| compound | symmetry | case | theory | remark | result |
|---|---|---|---|---|---|
| Th₃NpO₄Se₄ | #107 | - | PBEsol | doubtful | average DOS within approximately ±0.4 eV of the Fermi level 0.558 states/eV per atom; DOS spin polarization near EF 95.86 % |
| Zr₆RhAl₂ | #189 | - | mBEEF | - | average DOS within approximately ±0.4 eV of the Fermi level 0.989 states/eV per atom |
| A15 Ta₃Au | - | Na_Au, site fraction 1/8 | LDA | - | average DOS within approximately ±0.4 eV of the Fermi level 1.087 states/eV per atom |
| SnTe₃ | #123 | As_Sn, site fraction 1/8 | PBEsol | - | average DOS within approximately ±0.4 eV of the Fermi level 0.468 states/eV per atom |
| TiNbO4 | Cm | - | vdW-DF3-opt2 | doubtful: the result may have an error that comes from the set-up or the analysis | average DOS within approximately ±0.4 eV of the Fermi level 0.502 states/eV per atom |
| Ge₃BiGaTe₆ | #8 | neutral Cuᵢ, 33-atom supercell | LDA | - | average DOS within approximately ±0.4 eV of the Fermi level 0.337 states/eV per atom |
| Sc₂PdPt₈Bi | #139 | mid pair | HISS | - | average DOS within approximately ±0.4 eV of the Fermi level 0.380 states/eV per atom |
| Hf₂Ge | #140 | Zr_Hf, site fraction 1/16 | vdW-DF2 | - | average DOS within approximately ±0.4 eV of the Fermi level 0.457 states/eV per atom |
| cubic BaFeO3 | Pm-3m | - | HISS | - | average DOS within approximately ±0.4 eV of the Fermi level 0.088 states/eV per atom; DOS spin polarization near EF 99.79 %; largest local magnetic moment (spin contribution) 3.855 μ_B |
| Hf7TiZn2Ge2C4 | P3m1 | middle pair | HSE06 | - | average DOS within approximately ±0.4 eV of the Fermi level 0.315 states/eV per atom |
| IrO2 | P42/mnm | Ti substituting for Ir, 1 in 8 | r²SCAN | - | average DOS within approximately ±0.4 eV of the Fermi level 0.419 states/eV per atom |
| PtCu₂Al₂ | #156 | neutral V_Pt, 30-atom supercell | LDA | - | average DOS within approximately ±0.4 eV of the Fermi level 0.364 states/eV per atom |